Computed values

Crystal & Symmetry & Case & Functional & Remark & Result \\
\hline
W2SSe2Te & #156 & - & r2SCAN+rVV10 & - & theoretical maximum gap around the Fermi energy 0.620 eV; theoretical occupied-unoccupied gap 0.620 eV \\
Mo2STe3 & #156 & As dopant on a S site (As_S) (site 2 of 2), 1 in every 6 substituted & r2SCAN+rVV10 & - & a-axis length 3.458 Å; c 27.28 Å; average distance from the dopant site to its 3 nearest neighbors 2.550 Å; ΔV_atom/V_atom 0.220 % \\
Hf4FeSi & P4/mcc & (110) surface, 9.0 Å film & DFT-PBEsol & - & WF 3.3 eV \\
(001) Sc3Hf2N4 surface & #12 & 20.2 Å slab & HISS & doubtful: it includes the strain energy of another functional's geometry & γ_surf 2.2 J/m² \\
(010) InGa3N2Sb2 surface & #8 & 7.6 Å slab & DFT-HSE06 & - & theoretical lowest direct band-gap energy E_dir 1.366 eV \\
MgZn2O3 & I-4m2 & neutral H interstitial, 30-atom cell, from the pure elements & SevenNet-0 (machine-learned potential) & - & ΔEf 1.0 eV \\
V4Mo3 & #166 & - & DFT-HSE06 & - & theoretical band-gap energy 0.0 eV \\
(001) YRu4P2 surface & #136 & 3.7 Å slab & DFT-PBEsol & - & WF 4.3 eV \\
Ga2AlP2As & #25 & neutral Al-site vacancy (V_Al) (next to 2 As and 2 P), 24 atoms per supercell & DFT-PBEsol & - & average displacement of first-nearest-neighbor atoms away from the defect site -0.153 Å; largest displacement magnitude among host-lattice atoms 0.253 Å \\
Mg11ScB4N12 & #65 & middle impurity pair & DFT (LDA) & - & theoretical occupied-unoccupied gap 0.000 eV \\
(11-20) Mg2CdZnTe4 surface & #160 & 6.7 Å slab & DFT-r2SCAN & - & γ_surf 0.3 J/m² \\
Mg5Sc3 & #139 & neutral Mg-on-Sc antisite (Mg_Sc) (8-fold site), 32-site supercell, μ_Mg at the Mg-rich limit & DFT-r2SCAN & - & ΔEf 0.3 eV \\